* Zr4CN3 [P4/mmm], Ge substituting for C, 1 in 4: HSE06 DOS near EF (about ±0.4 eV) 0.258 states/eV per atom
* monoclinic InGa2B2Sb5 [Cm]: HSE06 DOS near EF (about ±0.4 eV) 0.063 states/eV per atom
* tetragonal ordered PbSe0.5Te0.5(110) slab [I4_1/amd], film thickness 8.9 Å: TASK electron affinity 2.90 eV
* Pb6STe4Se [Cm]: HSE06 formation energy per atom -0.49 eV/atom
* sodium antimony disulfide (NaSbS2), slab cut parallel to the (001) plane, ~11 Å thick, outermost Na replaced by Ag: HSEsol calculated band gap 0.80 eV
* Mn3Fe4 [I4/mmm]: PET-OMat-S (machine-learned potential) incompressibility 178 GPa
* tetragonal ordered GeTe0.5Se0.5 [P4/mmm]: LDA (remark: doubtful) alloy formation enthalpy from the Fm-3m parent compounds GeTe and GeSe 34.64 meV atom⁻¹
* orthorhombic Mg5Pt6Al [Immm], gold incorporated on the platinum sublattice (13-fold site), on 1 of 12 sublattice sites: HSE06 (remark: doubtful: it includes the strain energy of another functional's geometry) ΔE_sub 1.13 eV
* monoclinic In3GaTeSe2S [Pm]: HSE06+D3(BJ) me* 0.16 mₑ
* Nb4Pt5Sn5 [I-4], neutral Pt vacancy (8-fold site), 28-atom cell, from the pure elements: r2SCAN defect formation energy 4.31 eV
* tetragonal Rh2CuAl3(110) slab [P4/mmm], film thickness 8.3 Å: HISS calculated band gap 0.00 eV
* monoclinic PbBiO2F [P2_1/m], neutral missing fluorine atom, 30-atom supercell: LDA calculated max. energy gap near EF 1.784 eV, calculated energy separation between the highest filled and lowest empty states 0.000 eV
* rhombohedral RhCoPt2(10-10) slab [R-3m], film thickness 7.8 Å: r2SCAN net magnetization 0.97 μB/atom
* tetragonal Ni4Zn [I4/m]: vdW-DF2 (remark: doubtful: it includes the strain energy of another functional's geometry) formation energy per atom 0.00 eV/atom
* RhPt3 [R-3m], (11-20) surface, 5.5 Å film: HSE06 DOS near EF (about ±0.2 eV) 0.924 states/eV per atom
* Hf4O [Pm-3m], Ti substituting for Hf (14-fold site), 1 in 32: r2SCAN length of lattice vector a 4.482 Å, mean dopant-site bond length (CN = 2) 2.185 Å, atomic volume change ΔΩ/Ω0 -0.684 %
* rhombohedral TiMoC [R3m]: r2SCAN DOS near EF (about ±0.2 eV) 0.704 states/eV per atom, mean carrier speed at the Fermi energy 2.583 10⁵ m/s
* trigonal PbCd2STe2(11-20) slab [P3m1], film thickness 7.0 Å: TASK E_vac − E_VBM 5.23 eV
* tetragonal Sr2Au2Bi [P4/mbm], copper incorporated on the gold sublattice, on 1 of 12 sublattice sites: PET-MAD-S 1.6 (machine-learned potential) ΔE_sub 1.10 eV
* RbKCaH4 [I4mm], neutral Ca vacancy, 35-atom cell, from the pure elements: r2SCAN defect formation energy 7.24 eV
* trigonal VWAl(11-20) slab [P3m1], film thickness 6.5 Å: MACE-MPA-0 (machine-learned potential) E_surf 2.25 J/m²
* K2CuIrH6 [P-3m1], (11-20) surface, 11.3 Å film: r2SCAN electron affinity 1.76 eV
* AgCoF4 [Cmmm]: r2SCAN (remark: not the ground state) volume per atom 13.7 Å³/atom
* tetragonal Y2Pd2Au(100) slab [P4/mbm], film thickness 3.7 Å: PBEsol+DMFT calculated band gap 0.00 eV